Compound; Space group; Theory; Arithmetic mean of the Voigt and Reuss shear moduli [GPa]; Young's modulus (Voigt–Reuss–Hill average) [GPa]; C11 [GPa]; C12 [GPa]; C13 [GPa]; C33 [GPa]
NaBiAsBr; R3m; SevenNet-0+D3(BJ) (machine-learned potential); 10.96; 29.17; 48.16; 20.91; 19.89; 41.13
WGeSi; I4mm; PET-OMAD-S (machine-learned potential); 153.0; 365.6; 363.6; 118.8; 96.57; 451.6